Computed values

compound; case; theory; remark; result
α-cristobalite SiO2(101) surface with 4.9 single silanol groups per nm²; band of the antisymmetric deformation of CH3 bonded to N (12 modes per cell) at the reacting site after the step O-H* + HfCp(NMe2)3 → O-Hf(NMe2)3* + CpH, 1.6 nm² supercell; rev-vdW-DF2; "not checked against measurements; the product may have lower forms"; infrared band strength per cell for out-of-plane polarisation 23 km/mol
otherwise H-covered Si(001)-2×1 whose top layer is Ge; band of the symmetric Ge-Si stretch of SiH2 bonded to two Ge (one mode per cell) at the reacting site before the step SiH2* → Si* + H2(g) (bridging the two atoms of one dimer (Ge and Ge)), 2.4 nm² supercell; PBEsol; not checked against measurements; infrared band strength per cell for out-of-plane polarisation 0.2 km/mol
β-Si3N4(0001) with 6.0 NH2 and 6.0 NH per nm²; "band of the symmetric C-H stretch of CH2 bonded to C and Si (mixed with the symmetric C-H stretch of CH3 bonded to O; one mode per cell) at the reacting site after the step N-H* + Si(nPr)(OMe)3 → N-Si(nPr)(OMe)2* + MeOH, 1.5 nm² cell"; PBEsol; "not checked against measurements; the product may have lower forms; rough, from few k-points"; infrared band strength per cell, summed over the two in-plane axes 9.2 km/mol
bare Ru(0001); "band of the C-H stretch of CH3 bonded to N (the 4th highest in wavenumber of 5 such; 2 modes per cell) at the reacting site after the step Hf(NMe2)4 → Hf(NMe2)3* + NMe2*, 1.0 nm² cell"; r2SCAN+rVV10; "not checked against measurements; the product may have lower forms"; infrared band strength per cell for out-of-plane polarisation 0.2 km/mol
amorphous InGaZnO4 slab bearing 6.9 OH per square nanometer of surface; "band of the bend of OH bonded to Ga and In (the 4th highest in wavenumber of 4 such; one mode per cell) at the reacting site before the step O-H* + MoO2Cl2 → O-MoO2Cl* + HCl, 1.2 nm² supercell"; PBEsol; "not checked against measurements; one small patch, and a learned potential made the glass; less sure, as it couples to atoms that were held"; infrared band strength per cell for out-of-plane polarisation 17 km/mol
amorphous HfO2 with 6.7 OH per nm²; "band of the O-H stretch of hydrogen-bonded OH bonded to two Hf (the lower in wavenumber of 2 such; one mode per cell) at the reacting site after the step O-HfCl3* + H2O → O-HfCl2(OH)* + HCl (earlier: HfCl4 binds at O-H and loses Cl as HCl), 1.2 nm² cell"; PBEsol; "not checked against measurements; one small patch, and a learned potential made the glass; the product may have lower forms"; infrared band strength per cell for out-of-plane polarisation 290 km/mol